First-principles data

- dissociation of Rh(acac)3* into Rh(acac)2* and acac* on Rh(211) with 11.2 preadsorbed B atoms per nm², 1.78 nm² cell, acac: acetylacetonate: harmonic transition-state theory on optB88-vdW//rev-vdW-DF2 (remark: the same calculation in rev-vdW-DF2 missed its lab check on clean surfaces' barriers; DFT didn't follow the whole path; may be too fast, as any rise to the separated fragments isn't counted) log10 of the reactive uptake coefficient per gas-surface collision at T = 300 °C 0.0